OFR2 run on orthorhombic TaAu (Cmmm) finished: atomic volume = 17.1 A^3/atom
DFT-PBEsol run on tetragonal Fe₆ZnSi (P4/mmm), on the lattice of Fe6SnSi finished: softest optical mode frequency at q = 0 (negative if unstable) = 103.7 cm⁻¹